gaseous PtHMe(cod)⁺, doublet, cation of: (1,5-cyclooctadiene)hydrido(methyl)platinum by ωB97X-D3(BJ) -> Pt-H distance (center to ligand) 1.562 Å, shortest Pt-C distance (center to ligand) 2.078 Å, longest Pt-C distance (center to ligand) 2.364 Å, C-Pt-H angle 70 degrees, C-Pt-cod angle 158 degrees, H-Pt-cod angle 132 degrees